stillwellite-type BBaO5P / r²SCAN / magnetic moment: 0.00 μB/atom
HfSbTe [P4/nmm] / r²SCAN / volume: 25.1 Å³/atom
Al16Li6Pt7 [Fm-3m, No. 225], wavelength: 633, thickness: 10 / GGA-PBEsol / yellowness b*: 4 / chroma C*: 5 / share of sunlight that a flat surface absorbs: 45 % / transmittance of daylight through a film 10 nm thick: 37 % / width of the hyperbolic range of photon energy: 0.00 eV / contrast of the reflectance between polarisations at 633 nm: 0 points
Rh3Pb2Se2 [R-3m] / GGA-PBEsol / logarithmic mean energy of the phonons that couple: 10.8 meV / London penetration depth without defects: 84 nm / coherence length without defects: 682 nm / product of λ and the phonons' mean square energy: 98 meV²
TbTl9 [Cmmm] / r²SCAN / volume: 28.7 Å³/atom
KP [P212121, No. 19] / r²SCAN+rVV10 / share of the heat-carrying phonons' scattering that is by four-phonon collisions at 300 K by the Boltzmann equation in r2SCAN: 9 % / lattice thermal conductivity in its best direction at 300 K by the Boltzmann equation in r2SCAN: 1.72 W/(m K)
AlScSe3 [C2/m, No. 12] / r²SCAN+rVV10 / volume: 25.1 Å³/atom
NbTeCl [R3m], gap: HSE06, wavelength: 589, thickness: 500 / r²SCAN+rVV10 / calculated Kane energy of the transition across the least direct gap: 0.75 eV
AgSr [Pnma, No. 62] / r²SCAN+rVV10, from the Fermi surface / mean plasma frequency: 3.45 eV
EuS2 [I4/mcm] / time-dependent LDA / main peak of electron energy loss by TDDFT: 18.0 eV
Sr3MgGe2O8 [C2/c] / r²SCAN / volume: 13.5 Å³/atom
C17Si15 [I-43m, No. 217] / r²SCAN / magnetic moment: 0.00 μB/atom